SrPb₂SnO (P4/mmm, #123)
functional: DFT-PBEsol
remark: doubtful: the cell and its end members may not have kept one structure
formation energy referenced to the Pm3̄m phases of Sr₃SnO and Pb₃SnO: -85.63 meV/atom